SevenNet-0 (machine-learned potential) predicts that a neutral Ir-on-Ga antisite in MnRuIrGa (R3m) (32-atom cell, from the pure elements) (remark: doubtful) has a formation enthalpy of 1.66 eV.

LAK predicts that a neutral Ti vacancy (site 2 of 2) in HfTi4C5 (I4/mmm) (50-atom cell, from the pure elements) (remark: doubtful: it includes the strain energy of another functional's geometry) has a formation enthalpy of 9.14 eV.

DFT (PBEsol) gives a neutral Si vacancy (site 5 of 5) in orthorhombic ordered Ge0.125Si0.875 (No. 51) (32-atom cell, Si-rich growth conditions) a formation enthalpy of 3.24 eV.

DFT (PBEsol) gives a neutral Ag antisite on the As site in trigonal Ag3Ca3As2Sb (No. 157) (supercell size: 27 atoms, reference: pure elements) a formation enthalpy of 2.69 eV.

r2SCAN+SOC gives a neutral Ag antisite on the Au site (next to 2 Ag, 7 Au and 2 Ge) in orthorhombic Ag2Au6Ge (No. 65) (supercell size: 27 atoms, reference: pure elements) (remark: doubtful: the cells may differ in a second way, such as a distortion that only some of them made, so their differences needn't come from the stated change) a formation enthalpy of -0.18 eV.

DFT (r2SCAN) predicts that a neutral Ti vacancy in TiMnO4 (P21/c) (36-atom cell, from the pure elements) has a formation enthalpy of 14.91 eV.

SCAN+rVV10 predicts that a neutral Sn vacancy (next to 6 S) in a sheet of Sn4TeS7 (36-atom cell, from the pure elements) (remark: doubtful: it includes the strain energy of another functional's geometry) has a formation enthalpy of 3.97 eV.

DFT (r2SCAN) gives a neutral Pd vacancy (site 2 of 4) in Pd9AuIn2 (P4/mmm) (24-atom cell, from the pure elements) a formation enthalpy of 1.06 eV.

DFT (PBEsol) predicts that a neutral Sn antisite on the In site in orthorhombic MoSnIn2O8 (No. 65) (supercell size: 24 atoms, reference: pure elements) has a formation enthalpy of -0.67 eV.

DFT (PBEsol) predicts that a neutral Sb vacancy in tetragonal BiTi2Sc2Sb (No. 107) (supercell size: 30 atoms, reference: pure elements) has a formation enthalpy of 4.31 eV.

DFT (r2SCAN) predicts that a neutral Sn antisite on the Bi site in tetragonal Bi2SnIn9 (No. 123) (supercell size: 24 atoms, reference: pure elements) (remark: doubtful: the cells may differ in a second way, such as a distortion that only some of them made, so their differences needn't come from the stated change) has a formation enthalpy of -0.07 eV.

r2SCAN+SOC gives a neutral N vacancy (site 3 of 4) in monoclinic Al6N4PSb (No. 8) (supercell size: 24 atoms, reference: pure elements) (remark: doubtful: it includes the strain energy of another functional's geometry) a formation enthalpy of 2.89 eV.

PET-OMAD-S (machine-learned potential) predicts that a neutral Sn vacancy (site 3 of 3) in tetragonal Sn4AgPt3Sr2 (No. 115) (supercell size: 30 atoms, reference: pure elements) has a formation enthalpy of 1.64 eV.

PET-OMat-S (machine-learned potential) predicts that a neutral Te vacancy (3-fold site) in tetragonal aluminum telluride (No. 109) (40-atom cell, Te-rich growth conditions) has a formation enthalpy of 2.60 eV.

MS1 gives a neutral Sn vacancy (site 3 of 4) in monoclinic ordered Sn0.4Si0.1Ge0.5 (No. 8) (supercell size: 30 atoms, reference: pure elements) (remark: doubtful: it includes the strain energy of another functional's geometry) a formation enthalpy of 1.64 eV.

PET-OMat-S (machine-learned potential) predicts that a neutral Ni vacancy (14-fold site) in monoclinic Ni8Fe4Y (No. 12) (supercell size: 26 atoms, reference: pure elements) has a formation enthalpy of 1.71 eV.